First-principles data

## Pu2Ni2Sn in #127, (1 0 0) slab, slab thickness = 3.5 Å
LDA+SOC results
remark: not the ground state; doubtful: it includes the strain energy of another functional's geometry
surface energy per unit area: 1.66 J/m^2

## Zr4SnPN2 in #187, (11-20) slab, slab thickness = 6.7 Å
PBEsol results
surface energy per unit area: 1.90 J/m^2

## Co4PdNi3 in #12, (0 1 0) slab, slab thickness = 3.8 Å
r2SCAN results
surface energy per unit area: 2.29 J/m^2

## Pb2SnS3 in #59, (0 1 0) slab, slab thickness = 18.6 Å
MACE-MPA-0 (machine-learned potential) results
surface energy per unit area: 0.25 J/m^2

## Cs3ClBr2 in #164, (10-10) slab, slab thickness = 17.4 Å
PBEsol+D3(BJ) results
remark: doubtful: it includes the strain energy of another functional's geometry
surface energy per unit area: 0.36 J/m^2

## Ti4W in #11, (0 0 1) slab, slab thickness = 6.9 Å
r2SCAN results
surface energy per unit area: 2.04 J/m^2

## Ga3NAsSb in #8, (0 1 0) slab, slab thickness = 5.7 Å
HSE06 results
remark: doubtful: it includes the strain energy of another functional's geometry
surface energy per unit area: 0.50 J/m^2

## LaRh4Ge2 in P42/mnm, (100) surface, 11.6 Å film
r2SCAN results
surface energy per unit area: 1.75 J/m^2

## Fe2PtPdNi2 in #123, (1 1 0) slab, slab thickness = 11.1 Å
HSE06 results
remark: doubtful: it includes the strain energy of another functional's geometry
surface energy per unit area: 1.58 J/m^2

## Co2AgCu in #160, (11-20) slab, slab thickness = 6.5 Å
HSE12s results
remark: doubtful: it includes the strain energy of another functional's geometry
surface energy per unit area: 0.83 J/m^2

## Ta2Nb2CN in #156, (11-20) slab, slab thickness = 4.7 Å
HSE06 results
remark: doubtful: it includes the strain energy of another functional's geometry
surface energy per unit area: 3.20 J/m^2

## Mn2TiS4 in #8, (0 1 0) slab, slab thickness = 8.0 Å
GAM results
remark: doubtful: it includes the strain energy of another functional's geometry
surface energy per unit area: -0.03 J/m^2